Simulation summary

Q: What does DFT-PBEsol give for PbBeS2 (R-3m)?
A: The energy of formation is -0.45 eV per atom.

Task: estimate the DFT-PBE result for Pr₃Fe₆Ge₂ (Im3̄m).
Answer: energy of formation -0.13 eV per atom